MACE-MPA-0 (machine-learned potential) run on Sc2GaAlO6 (space group R3) finished: heat of formation = -3.09 eV per atom
PBE+U run on K4Eu2SnBi4 (space group Cm) finished: heat of formation = -0.52 eV per atom
DFT-PBE run on WTaTe4, sheet finished: heat of formation = -0.22 eV per atom
DFT-PBE run on Sn3C5 (space group P-43m) (remark: doubtful: it includes the strain energy of another functional's geometry) finished: heat of formation = 1.17 eV per atom
DFT-PBEsol run on AgSbSe2 (space group P3m1) finished: heat of formation = -0.05 eV per atom; vs measured: AgSbSe2 (Fm-3m): formation enthalpy = -91 kJ/mol, or -0.236 eV/atom (298 K, EMF)
DFT-PBEsol run on SrMgS2 (space group P4/mmm) finished: heat of formation = -1.67 eV per atom
rev-vdW-DF2 run on CuBiTeCl2 (space group Cmcm) finished: heat of formation = -0.57 eV per atom
MS2 run on Y2Sc2InN5 (space group P1), P1 atomic arrangement with 63% mixed pairs (remark: doubtful: it includes the strain energy of another functional's geometry) finished: heat of formation = -1.48 eV per atom